WN (Pm-3m, cubic), bound Br–vacancy pair, with the vacancy on the N site,, Br adjacent to 4 W and 8 N
functional: r2SCAN+rVV10 on rescaled r2SCAN geometries
remark: not checked against measurements; the lowest interstitial has a host atom off its site, which may take a high barrier to reach; in the undisturbed crystal it would dissolve less, bind to vacancies much more strongly and perhaps move faster; the small cell strains the interstitial, raising its energy; the small cell strains the trapped impurity, raising its energy
binding energy of interstitial bromine to the vacancy excluding ZPE (positive for attraction): 2.97 eV
Eb(Br–vacancy) for interstitial Br (positive = bound, incl. r²SCAN ZPE): 2.97 eV